{"compound": "a-InGaZnO4", "system": "O atom (bonded to 2 In and 2 Zn; 2.92 Å from the defect) at an O vacancy holding two H (charge +2; as one H on metal and a hydroxyl; the missing O was bonded to 3 In and 1 Zn; nearest metals Zn at 1.7 Å, In at 2.2 Å, In at 2.3 Å, In at 2.5 Å and Zn at 3.0 Å)", "method": "r²SCAN", "remark": "such values missed their lab check; a learned potential made the glass", "¹⁷O NMR quadrupolar coupling parameter C_Q [MHz]": -2.73, "quadrupole asymmetry parameter η": 0.66}